Calculations on Co3ZrGe2Si2 (Pm, no. 6) with DFT-r2SCAN yield a DOS near E_F (about ±0.2 eV) of 0.606 states/eV per atom, a polycrystalline shear modulus in the Voigt-Reuss-Hill approximation of 48.01 GPa, a Hill Young's modulus E_H of 129.8 GPa, a Hill-averaged Poisson ratio of 0.352, a polycrystalline longitudinal sound velocity of 5.427 km s⁻¹ and a v_t (polycrystal) of 2.595 km s⁻¹.